Simulation summary

Crystal; Functional; Isomer shift of ⁵⁷Fe [mm/s]
mullite-type Bi2Fe4O9; r2SCAN, calibrated; 0.40